{"compound": "amorphous In-Ga-Zn oxide (In:Ga:Zn = 3:1:2)", "system": "O atom (bonded to 1 In and 2 Zn; 3.24 Å from the defect) at interstitial H (charge -1; as H on metal; nearest metals Zn at 1.8 Å, In at 1.9 Å, In at 2.8 Å, Zn at 3.1 Å and Ga at 3.3 Å)", "method": "LAK on r2SCAN geometries", "remark": "such values missed their lab check; a learned potential made the glass; usually not the lowest form at this charge", "C_Q(¹⁷O) [MHz]": 3.80}
{"compound": "reaction Sc(acac)* → Sc(CH3C(O)CHC(CH2)O)* + H* on Al/Sc-terminated Al3Sc(111)", "system": "acac: acetylacetonate", "method": "RPBE//rev-vdW-DF2", "reaction barrier measured from the adsorbed reactant [eV]": 1.20}
{"compound": "the aqueous cleavage of the Si-O bond of Si(NH2)3-OSiH3 (a cluster model of silicon oxynitride) by water", "system": "3 further explicit waters, in pure water, a second alternative to the lowest path found, associative path", "method": "DLPNO-CCSD(T)/CBS//B3LYP-D4 plus ωB97M-V/SMD solvation", "remark": "this method missed its lab check", "Gibbs energy of activation at 25 °C taken as the largest increase from the reactants or any preceding minimum [kJ/mol]": 89.2}
{"compound": "zirconium incorporated at one Si lattice site 1.4 Å beneath the NiSi2(111) surface (Si-terminated)", "method": "r2SCAN+rVV10 on rescaled rev-vdW-DF2 geometries", "remark": "the same calculation in rev-vdW-DF2 missed its lab check on pure metals; a host atom moved far off its site", "substitutional energy of Zr at the Si site (μ_Zr and μ_Si from the pure solids) [eV]": 0.54, "energy of segregation from the corresponding site 4.6 Å deep to this site (negative if favorable) [eV]": 0.11}
{"compound": "single Cd atom on freestanding monolayer h-BN with one B vacancy", "system": "where it lands, in a periodic sheet of 71 atoms", "method": "r2SCAN+rVV10", "HOMO energy relative to the vacuum level on the atom's side [eV]": -4.99, "LUMO energy relative to the vacuum level on the atom's side [eV]": -4.65}
{"compound": "reaction Al(acac)Cl* → Al(acac)* + Cl* on Al-terminated RuAl(100)", "system": "acac: acetylacetonate", "method": "optB88-vdW//rev-vdW-DF2", "remark": "the same calculation in rev-vdW-DF2 missed its lab check; the saddle has no imaginary mode on a rigid slab", "reaction barrier measured from the adsorbed reactant [eV]": 0.72}
{"compound": "Al2O3 (amorphous, bare surface)", "system": "Cl atom (in Cl2Si; bonded to Si; one of 2 alike) of reacted SiCl4 (split into Cl2Si (on O) and 2 × Cl (on Al)), coverage 0.90 per nm²", "method": "HSE06 ΔSCF on r2SCAN+rVV10 geometries", "remark": "not checked against measurements; one small patch, and a learned potential made the glass; other products may be lower", "Cl 2p3/2 binding energy shift relative to Cl bonded to Si in gas-phase SiCl4 [eV]": -0.20}
{"compound": "bare (100) face of TiN", "system": "MoF6 adsorbed on a full inhibitor layer of butylphosphonic acid (bound by BuPO3H2 → PC4H10O3* + ½ H2; 5.6 per nm²), less one molecule per cell,, 1.78 nm² cell", "method": "optB88-vdW//r2SCAN+rVV10", "remark": "not checked against measurements; it binds more strongly between the inhibitors; the adsorbed precursor is ionized, so this holds only at about one per cell", "molecular adsorption energy, E(surface + molecule) − E(surface) − E(molecule) [eV]": -1.55}
{"compound": "Mo(100) slab with a single Ta-for-Mo substitution at 4.6 Å depth", "method": "BEEF-vdW on rescaled rev-vdW-DF2 geometries", "remark": "the same calculation in rev-vdW-DF2 missed its lab check on pure metals", "substitutional energy of Ta at the Mo site (μ_Ta and μ_Mo from the pure solids) [eV]": -0.34}
{"compound": "CsCl-type IrGa", "method": "r2SCAN + Boltzmann transport with electron-phonon scattering", "remark": "this method missed its lab check on Hall coefficients for a constant mean free path", "ordinary R_H (295 K, B → 0) [×10⁻¹⁰ m³/C]": 2.51, "μ_Hall (T = 295 K, e-ph scattering only) [cm²/(V s)]": 24}
{"compound": "scission of surface-bound CH3N(C)CH2CHNC into surface-bound CH3N(C)CH2CH and CN on the Al/Co termination of CoAl(110)", "method": "optB88-vdW//rev-vdW-DF2", "remark": "the same calculation in rev-vdW-DF2 missed its lab check", "reaction barrier measured from the adsorbed reactant [eV]": 0.92}
{"compound": "gas-phase reaction WO3 → WO2 + O", "method": "RPBE//PBE0-D3(BJ)", "remark": "not checked against measurements", "molar reaction enthalpy at 298 K [kJ/mol]": 604.3}